First-principles data

Q: What does r2SCAN meta-GGA give for an O atom (bonded to 3 Ga; 3.79 Å from the defect) at an O vacancy holding one H (charge -1; as H on metal; the missing O was bonded to 1 In and 2 Ga; nearest metals Ga at 1.6 Å, In at 1.7 Å, Ga at 2.1 Å, Ga at 3.2 Å and Ga at 3.8 Å) in amorphous In-Ga oxide (In:Ga = 1:2) (remark: not checked against measurements; a learned potential made the glass; metals trap two of the electrons, and in HSE06 such forms are almost never as stable as charge +1; without the cell's charged background, about 0.2 eV higher per unit of positive charge; with the core hole its sign may differ)?
A: The O 1s XPS binding energy shift (initial-state approximation) referenced to the mean of all O sites in the defect-free film is 0.74 eV and the initial-state ΔBE(O 1s) vs. the same atom without the defect is -0.08 eV.

Task: estimate the r2SCAN meta-GGA result for an O atom (bonded to 1 In and 3 Zn; 3.89 Å from the defect) at interstitial H (charge -1; as a hydroxyl; nearest metals Zn at 2.5 Å, Zn at 2.6 Å, Zn at 2.6 Å, Zn at 2.7 Å and In at 2.7 Å) in amorphous In-Zn oxide (In:Zn = 1:5) (remark: not checked against measurements; a learned potential made the glass; it may ionize in a larger cell; metals trap two of the electrons, and in HSE06 such forms are almost never as stable as charge +1; includes a lasting rearrangement of the glass; without the cell's charged background, about 0.2 eV higher per unit of positive charge; with the core hole its sign may differ).
Answer: O 1s XPS binding energy shift (initial-state approximation) referenced to the mean of all O sites in the defect-free film 0.40 eV and initial-state ΔBE(O 1s) vs. the same atom without the defect 0.13 eV

Task: estimate the r2SCAN meta-GGA result for an O atom (bonded to 1 In and 2 Ga; 3.20 Å from the defect) at an O vacancy (charge +2; the missing O was bonded to 1 In, 1 Ga and 1 Zn; nearest metals Zn at 2.5 Å, In at 2.8 Å, Ga at 2.9 Å, Ga at 3.2 Å and Zn at 3.3 Å) in amorphous mixed oxide of indium, gallium and zinc in the atomic proportions 1:2:1 (remark: not checked against measurements; a learned potential made the glass; without the cell's charged background, about 0.2 eV higher per unit of positive charge; with the core hole its sign may differ).
Answer: O 1s XPS binding energy shift (initial-state approximation) referenced to the mean of all O sites in the defect-free film 0.87 eV and initial-state ΔBE(O 1s) vs. the same atom without the defect 0.41 eV

Task: estimate the r2SCAN meta-GGA result for an O atom (neighbours In at 2.11 Å (which has 5 O), In at 2.15 Å (6 O), In at 2.26 Å (6 O); 2.81 Å from the defect) at an O vacancy with one H 2.5 Å away (charge -1; as H on metal; the missing O was bonded to 4 In; the metals nearest to the vacant site are In at 1.6 Å, In at 1.9 Å, In at 2.4 Å, In at 2.6 Å and Zn at 3.6 Å) in amorphous oxide of In and Zn in the atomic ratio 2:1 (remark: not checked against measurements; a learned potential made the glass; it may ionize in a larger cell; metals trap two of the electrons, and in HSE06 such forms are almost never as stable as charge +1; without the cell's charged background, about 0.2 eV higher per unit of positive charge; with the core hole its sign may differ).
Answer: O 1s XPS binding energy shift (initial-state approximation) referenced to the mean of all O sites in the defect-free film -0.55 eV and initial-state ΔBE(O 1s) vs. the same atom without the defect -0.64 eV

Task: estimate the r2SCAN meta-GGA result for an O atom (neighbours In at 2.12 Å (which has 5 O), In at 2.12 Å (6 O), In at 2.18 Å (6 O), Zn at 2.32 Å (5 O)) in amorphous oxide of In and Zn in the atomic ratio 5:1 (defect-free, melt-quenched sample 7) (remark: not checked against measurements; a learned potential made the glass).
Answer: O 1s XPS binding energy shift (initial-state approximation) referenced to the mean of all O sites in the defect-free film -0.24 eV

Task: estimate the r2SCAN meta-GGA result for an O atom (neighbours Ga at 1.88 Å (which has 4 O), Ga at 1.94 Å (3 O), Ga at 1.94 Å (5 O), Zn at 2.47 Å (5 O); 2.66 Å from the defect) at interstitial H (charge -1; as H on metal; nearest metals Ga at 1.5 Å, Zn at 2.1 Å, Ga at 2.5 Å, Ga at 2.8 Å and Ga at 2.9 Å) in amorphous oxide of Ga and Zn in the atomic ratio 5:1 (remark: not checked against measurements; a learned potential made the glass; usually not the lowest form at this charge; without the cell's charged background, about 0.2 eV higher per unit of positive charge; with the core hole its sign may differ).
Answer: O 1s XPS binding energy shift (initial-state approximation) referenced to the mean of all O sites in the defect-free film 0.33 eV and initial-state ΔBE(O 1s) vs. the same atom without the defect 0.40 eV

Q: What does r2SCAN meta-GGA give for an O atom (bonded to 2 In and 2 Zn; 3.40 Å from the defect) at an O vacancy with one H 2.2 Å away (charge -1; as H on metal; the missing O was bonded to 2 In and 1 Zn; the metals nearest to the vacant site are Zn at 1.7 Å, In at 1.7 Å, In at 1.9 Å, Zn at 3.1 Å and Zn at 3.5 Å) in amorphous oxide of In and Zn in the atomic ratio 1:1 (remark: not checked against measurements; a learned potential made the glass; it may ionize in a larger cell; metals trap two of the electrons, and in HSE06 such forms are almost never as stable as charge +1; without the cell's charged background, about 0.2 eV higher per unit of positive charge; with the core hole its sign may differ)?
A: The O 1s XPS binding energy shift (initial-state approximation) referenced to the mean of all O sites in the defect-free film is -0.08 eV and the initial-state ΔBE(O 1s) vs. the same atom without the defect is -0.15 eV.

Task: estimate the r2SCAN meta-GGA result for an O atom (bonded to 2 In and 1 Ga; 2.60 Å from the defect) at interstitial H (charge -1; as a hydroxyl; nearest metals Ga at 2.4 Å, Ga at 2.5 Å, In at 2.5 Å, Ga at 3.3 Å and Ga at 3.5 Å) in amorphous mixed oxide of indium, gallium and zinc in the atomic proportions 1:4:1 (remark: not checked against measurements; a learned potential made the glass; the structure isn't a minimum in HSE06; metals trap two of the electrons, and in HSE06 such forms are almost never as stable as charge +1; includes a lasting rearrangement of the glass; without the cell's charged background, about 0.2 eV higher per unit of positive charge; with the core hole its sign may differ).
Answer: O 1s XPS binding energy shift (initial-state approximation) referenced to the mean of all O sites in the defect-free film -0.46 eV and initial-state ΔBE(O 1s) vs. the same atom without the defect -0.16 eV